First-principles data

Task: estimate the PBEsol result for SrCaPt3Zn [R3m] (+1.5% uniaxial strain along [1-100], other dimensions held).
Answer: lowest optical phonon at the zone centre (negative if imaginary) 75.20 cm⁻¹